Computed values

crystal	space group	theory	cell volume per atom [Å³/atom]
Li1 Lu1 Pt1 Sn1	#216	PBE	18.4